orthorhombic BaF₅In (space group Immm)
functional: DFT-HSE06
theoretical lowest direct bandgap: 7.58 eV
theoretical electronic band gap E_g with SOC included: 7.18 eV

CaPd6Cu6 (space group Immm)
functional: DFT-r2SCAN
ρλ along the worst axis: 18.5 ×10⁻¹⁶ Ω m²

monoclinic Au₅In₄Ni (space group C2/m)
functional: DFT-r2SCAN
color coordinate L*: 84
CIELAB a*: 4
CIELAB yellow-blue coordinate b*: 0.00
chroma C*: 4

orthorhombic B₄Se₇Sr (space group Pmn2₁)
functional: DFT-r2SCAN
electron band mass: 0.63 m0

hexagonal Ge₂IrTi₆ (space group P6̄2m)
functional: DFT-r2SCAN
main component V_zz of the EFG tensor at Ge: 9.90 ×10²¹ V/m²
Ge-site field-gradient asymmetry parameter: 0.03
magnitude of the Ge quadrupole coupling constant: 46.9 MHz
highest Ge NQR frequency: 7.82 MHz

tetragonal Cu₂Se₂Tl (space group I4/mmm)
functional: DFT-r2SCAN
shear modulus: 17.5 GPa
modulus of elasticity in tension: 46.3 GPa
Poisson's ratio (μ): 0.32
volumetric mass density: 7.64 g/cm^3
bulk modulus: 42.3 GPa
elastic anisotropy index Aᵁ: 0.27

orthorhombic Cr₂GaMnN (space group Pmm2)
functional: DFT-r2SCAN
magnitude of the Ga quadrupole coupling constant: 5.19 MHz
highest Ga NQR frequency: 2.93 MHz
main component V_zz of the EFG tensor at N: 1.31 ×10²¹ V/m²
N-site field-gradient asymmetry parameter: 0.80
magnitude of the N quadrupole coupling constant: 0.647 MHz
highest N NQR frequency: 0.614 MHz

orthorhombic CsF₆FeNi (space group Imma)
functional: r²SCAN+U shifted to the HSE06 gap
refractive index extrapolated to infinite wavelength: 1.54
clamped-ion dielectric permittivity ε(∞): 2.38
RI at 589 nm: 1.56
optical birefringence (λ → ∞): 0.029
optical birefringence at 589 nm: 0.034
Abbe number V_d: 38

orthorhombic Nb₄SnTi (space group Cmmm)
functional: DFT-r2SCAN
electronic density of states N(E_F) with SO coupling: 0.67 per eV per atom

Ba2FeNbO6 (space group P63/mmc)
functional: r²SCAN+U shifted to the HSE06 gap
refractive index extrapolated to infinite wavelength: 2.18
clamped-ion dielectric permittivity ε(∞): 4.74
RI at 589 nm: 2.25
optical birefringence (λ → ∞): 0.020
optical birefringence at 589 nm: 0.029
Abbe number V_d: 20

cubic CoRh₃ (space group Pm3̄m)
functional: DFT-r2SCAN
average Co Bader charge: 0.51 e
average Rh Bader charge: -0.17 e

orthorhombic AgBaZn₂ (space group Pmmn)
functional: DFT-r2SCAN
average Ba Bader charge: 1.18 e
average Ag Bader charge: -0.73 e
average Zn Bader charge: -0.23 e